First-principles data

Task: estimate the DFT (r2SCAN) result for KSnS3 (P-1, no. 2) ((001) in-plane biaxial strain of -3%).
Answer: minimum optical phonon frequency ω_min at the Γ point (imaginary modes negative) 64.26 cm⁻¹

Task: estimate the DFT (PBEsol) result for CdAs2 (I4122) (-3% biaxial strain in the (110) plane).
Answer: minimum optical phonon frequency ω_min at the Γ point (imaginary modes negative) 41.73 cm⁻¹

Q: What does DFT (LDA) give for ScAlO3 (scandium aluminate) (R-3c, no. 167)?
A: The minimum optical phonon frequency ω_min at the Γ point (imaginary modes negative) is -205.0 cm⁻¹, the ⟨ε_∞⟩ is 4.616, the static refractive index n(0) averaged over directions is 2.148 and the extraordinary minus ordinary refractive index is -0.086.

Q: What does DFT (PBEsol) give for Pt3Al (Pm-3m) (-3.6% biaxial strain in the (001) plane)?
A: The minimum optical phonon frequency ω_min at the Γ point (imaginary modes negative) is 101.2 cm⁻¹.

Task: estimate the DFT (PBEsol) result for Sr4PbSe5 (I4/m).
Answer: minimum optical phonon frequency ω_min at the Γ point (imaginary modes negative) 45.50 cm⁻¹, ⟨ε_∞⟩ 6.874, static refractive index n(0) averaged over directions 2.622 and extraordinary minus ordinary refractive index 0.271

Q: What does hybrid DFT (HSE06) give for Ta2GeC (R3m, no. 160)?
A: The minimum optical phonon frequency ω_min at the Γ point (imaginary modes negative) is 156.0 cm⁻¹.

Q: What does vdW-DF3-opt1 give for rock-salt tin(II) telluride (uniaxially strained by -2.25% along [001], zero transverse strain)?
A: The minimum optical phonon frequency ω_min at the Γ point (imaginary modes negative) is 14.34 cm⁻¹.

Task: estimate the rVV10 result for In2SrF4 (I4/mmm, no. 139).
Answer: minimum optical phonon frequency ω_min at the Γ point (imaginary modes negative) 56.96 cm⁻¹

Task: estimate the DFT (PBEsol) result for Sn2Ge4SeTe5 (P3m1).
Answer: minimum optical phonon frequency ω_min at the Γ point (imaginary modes negative) 32.61 cm⁻¹

Q: What does DFT (r2SCAN) give for CaCuIn2 (Cmcm) (at 2 GPa)?
A: The minimum optical phonon frequency ω_min at the Γ point (imaginary modes negative) is 72.99 cm⁻¹.

Task: estimate the SOGGA result for PbHgSTe (Pmm2, no. 25) (lattice parameters set to CdHgSTe values).
Answer: minimum optical phonon frequency ω_min at the Γ point (imaginary modes negative) -73.00 cm⁻¹

Task: estimate the DFT (r2SCAN) result for Hg2Cd3S4Se (R3m, no. 160) (+3% biaxial (0001) strain at constant perpendicular cell length).
Answer: minimum optical phonon frequency ω_min at the Γ point (imaginary modes negative) 21.80 cm⁻¹

Q: What does DFT (r2SCAN) give for LaYCu2Al6 (Amm2, no. 38)?
A: The minimum optical phonon frequency ω_min at the Γ point (imaginary modes negative) is 101.7 cm⁻¹.

Q: What does PET-MAD-S 1.6 (machine-learned potential) give for BaSrAg2P2 (P-3m1, no. 164) (-3.6% biaxial (0001) strain at constant perpendicular cell length)?
A: The minimum optical phonon frequency ω_min at the Γ point (imaginary modes negative) is 85.34 cm⁻¹.

Q: What does DFT (PBEsol) give for Al2CO (aluminum monoxycarbide) (P-4m2, no. 115) ((001) in-plane biaxial strain of -1%)?
A: The minimum optical phonon frequency ω_min at the Γ point (imaginary modes negative) is 295.5 cm⁻¹, the mean κ_lat (T = 300 K) is 56.29 W m-1 K-1, the 300 K lattice thermal conductivity (LTC) transverse to the c axis is 62.93 W m-1 K-1, the lattice contribution to the c-axis thermal conductivity at room temperature is 43.01 W m-1 K-1 and the average lattice thermal conductivity of the isotopically pure crystal at room temperature is 56.41 W m-1 K-1.

Q: What does DFT (PBEsol) give for β′-TiCu4?
A: The minimum optical phonon frequency ω_min at the Γ point (imaginary modes negative) is 165.3 cm⁻¹.

Task: estimate the hybrid DFT (HSE06) result for Ba2PdGa (R3m, no. 160).
Answer: minimum optical phonon frequency ω_min at the Γ point (imaginary modes negative) 43.50 cm⁻¹

Task: estimate the MACE-MPA-0 (machine-learned potential) result for CoNi3Mn2 (P3m1, no. 156).
Answer: minimum optical phonon frequency ω_min at the Γ point (imaginary modes negative) 69.39 cm⁻¹

Task: estimate the DFT (PBEsol) result for PbZrO3 (PZO) (P21/m, no. 11) (pressure: 8 GPa).
Answer: minimum optical phonon frequency ω_min at the Γ point (imaginary modes negative) 57.32 cm⁻¹, ⟨ε_∞⟩ 6.687 and static refractive index n(0) averaged over directions 2.586
In experiments on PbZrO3 (Pbam) at ambient pressure, the electronic permittivity is 4.8 and the refractive index is 2.18 (at 589 nm, middle principal value).

Q: What does DFT (r2SCAN) give for Al2TeSe4 (I4/m) (-2% uniaxial strain along [110])?
A: The minimum optical phonon frequency ω_min at the Γ point (imaginary modes negative) is 90.98 cm⁻¹, the ⟨ε_∞⟩ is 7.744 and the static refractive index n(0) averaged over directions is 2.783.

Task: estimate the DFT (PBEsol) result for HfTiVN3 (P3m1, no. 156) ((0001) in-plane biaxial strain of +0.8%).
Answer: minimum optical phonon frequency ω_min at the Γ point (imaginary modes negative) 139.3 cm⁻¹

Q: What does PET-OMat-S (machine-learned potential) give for Zr2TiAu (P4/mmm)?
A: The minimum optical phonon frequency ω_min at the Γ point (imaginary modes negative) is 86.16 cm⁻¹.

Q: What does DFT (PBEsol) give for Y2CuTe (R3m, no. 160)?
A: The minimum optical phonon frequency ω_min at the Γ point (imaginary modes negative) is 109.6 cm⁻¹, the phonon resistivity ρ_ph perpendicular to c at room temperature is 93.99 uOhm cm, the c-axis ρ_e-ph at room temperature is 83.72 uOhm cm, the dimensionless electron–phonon coupling λ_el-ph is 0.650 and the electron MFP at room temperature is 2.421 nm.

Task: estimate the optB88-vdW result for rhombohedral graphite (C) (R-3m) (at 4.5 GPa).
Answer: minimum optical phonon frequency ω_min at the Γ point (imaginary modes negative) 849.7 cm⁻¹